Simulation summary

[r²SCAN+rVV10] sodium tetrachloroiodate (space group C2/c): average partial charge on sodium by Bader partitioning = 0.88 e, average partial charge on iodine by Bader partitioning = 1.15 e, average partial charge on chlorine by Bader partitioning = -0.51 e